Computed values

Task: estimate the hybrid DFT (HSE06) result for interstitial Zr diffusion in zinc-blende indium phosphide (No. 216) (path: the lowest for long-range travel, charge +4) (remark: the same calculation in r2SCAN missed its lab check).
Answer: ΔP_min, lowest principal value of the transition-state elastic dipole tensor less the orientational average of the ground-state one (P > 0 for expansion) -4.5 eV, middle principal value of the elastic dipole difference between the transition state and the orientational average of the ground state, positive for expansion 3.6 eV and max. principal value of the migration dipole tensor, transition state minus orientational average of the ground state (> 0 for expansion) 3.6 eV